HSE06 on r²SCAN geometries run on amorphous InGaZnO4, O atom (bonded to 2 In and 2 Ga at 1.89 to 2.31 Å), defect-free, quenched sample 2 (remark: such values missed their lab check; a learned potential made the glass) finished: ¹⁷O quadrupole coupling constant (C_Q) = -2.44 MHz